Computed values

| formula | space group | theory | result |
|---|---|---|---|
| SnBrF | Pnma | an optimally tuned hybrid (PBE-based, with a spin-orbit correction) | calculated difference between the minimum direct gap and the fundamental gap with the optimally tuned hybrid functional 0.06 eV |
| ZnCdSi2O6 | C2/c, #15 | an optimally tuned hybrid (PBE-based, with a spin-orbit correction) | calculated difference between the minimum direct gap and the fundamental gap with the optimally tuned hybrid functional 0.00 eV |
| CdAgTlSe2 | I-4m2, #119 | an optimally tuned hybrid (PBE-based, with a spin-orbit correction) | calculated difference between the minimum direct gap and the fundamental gap with the optimally tuned hybrid functional 0.01 eV |
| AgLiTe | F-43m, #216 | an optimally tuned hybrid (PBE-based, with a spin-orbit correction) | calculated difference between the minimum direct gap and the fundamental gap with the optimally tuned hybrid functional 0.00 eV |
| CuYS2 | P2_1/c, #14 | an optimally tuned hybrid (PBE-based, with a spin-orbit correction) | calculated difference between the minimum direct gap and the fundamental gap with the optimally tuned hybrid functional 0.00 eV |
| Li2ThN2 | P-3m1 | an optimally tuned hybrid (PBE-based, with a spin-orbit correction) | calculated difference between the minimum direct gap and the fundamental gap with the optimally tuned hybrid functional 0.20 eV |
| Hg3In2Se5I2 | P1 | an optimally tuned hybrid (PBE-based, with a spin-orbit correction) | calculated difference between the minimum direct gap and the fundamental gap with the optimally tuned hybrid functional 0.00 eV |
| WTa2K2O9 | P3m1, #156 | an optimally tuned hybrid (PBE-based, with a spin-orbit correction) | calculated difference between the minimum direct gap and the fundamental gap with the optimally tuned hybrid functional 0.26 eV |
| Li2Mg4O5 | P-3m1 | an optimally tuned hybrid (PBE-based) | calculated difference between the minimum direct gap and the fundamental gap with the optimally tuned hybrid functional 0.00 eV; tuned short-range Fock exchange fraction α 35.8 %; spread of the Wannier function used for tuning 0.87 Å² |
| PbSrS2 | I4_1/amd, #141 | an optimally tuned hybrid (PBE-based, with a spin-orbit correction) | calculated difference between the minimum direct gap and the fundamental gap with the optimally tuned hybrid functional 0.00 eV |